Pd2Zn (I4/mmm)
functional: DFT-r2SCAN
density: 10.79 g/cm³
energy above competing phases: 13 meV/atom
cohesive energy: 3.68 eV/atom
states at Fermi level: 0.30 per eV per atom

Ho2Mo2C3 (C2/m)
functional: DFT-r2SCAN
density: 9.07 g/cm³
energy above competing phases: -58 meV/atom
states at Fermi level: 0.22 per eV per atom